Simulation summary

1. tetragonal Ag4W4Zr3Hf (I4mm): DFT (r2SCAN) density of states within about 0.4 eV of the Fermi level 0.500 states/eV per atom, energy of mixing from HfWAg and ZrWAg in the P4/nmm structure 3.966 meV/atom
2. orthorhombic Sc5As4Se (Immm), neutral V(Sc) center (site 1 of 3), 30-atom simulation cell: vdW-DF3-opt1 density of states within about 0.4 eV of the Fermi level 0.180 states/eV per atom
3. B11 AuTi, Na(Ti) center, sublattice concentration 1/16: DFT (PBEsol) density of states within about 0.4 eV of the Fermi level 0.724 states/eV per atom
4. L12 Ru3Nb (Pm-3m), Zr(Ru) center, sublattice concentration 1/24: rVV10 density of states within about 0.4 eV of the Fermi level 1.107 states/eV per atom